Compound  Space group  System  Theory  Remark  Result
TaWS2Te2  P3m1  -2.4% biaxial strain in the (0001) plane  r²SCAN+D3(BJ)  -  strain normal to the (0001) plane 1.027 %
Ti5WCo4  P4/mmm  at 2.5 GPa  r²SCAN  -  lattice constant a 3.018 Å; lattice constant c 14.66 Å; density 8.191 g/cm³; mean distance to the nearest neighbour 2.571 Å; shortest distance from Ti to its first shell of neighbours 2.530 Å; longest distance from Ti to its first shell of neighbours 3.210 Å
La4RhAg3  Pmm2  -  r²SCAN  -  density of states within about 0.2 eV of the Fermi level 0.819 states/eV per atom
Au2CuSn  Fm-3m  -  PBEsol  without LO-TO splitting  highest zone-center phonon frequency 128 cm-1
WOBr4  I4  -  rev-vdW-DF2  -  hole mass (harmonic mean over directions) 0.672 m_e
YIrAl  P-62m  -  LDA  -  formation energy -0.9 eV/atom
NiCu2  P-3m1  -  BLYP  -  density of states within about 0.2 eV of the Fermi level 0.639 states/eV per atom; mean Fermi velocity 4.532 10⁵ m/s
Ge2Bi2Se5  -  nanosheet, +0.5% biaxial strain in its plane  sX-LDA  -  calculated smallest direct gap 1.019 eV
ScAlSi2  P-3m1  -  r²SCAN  -  volume 18 Å³/atom
K2TlPO4  Imm2  +1.5% biaxial strain in the (001) plane, other dimensions held  PBEsol  doubtful  hole mass (harmonic mean over directions) 1.378 m_e
HfPd2Se6  C2/m  +1% biaxial strain in the (010) plane  r²SCAN+rVV10  -  volume 24 Å³/atom
orthorhombic BeSiN2  Pna21  +1.5% biaxial strain in the (001) plane  r²SCAN  -  hole mass (harmonic mean over directions) 0.731 m_e; energy relative to the unstrained cell 6.572 meV/atom; mean in-plane stress, positive in tension 8.497 GPa